Simulation summary

crystal  symmetry  case  method  calculated band gap Eg [eV]
(1 0 1)-oriented Nb4SiBi2 surface  I4/mcm  slab thickness = 11.1 Å  HSE06  0.00
SrPtIn  P-62m  -  HSE06  0.00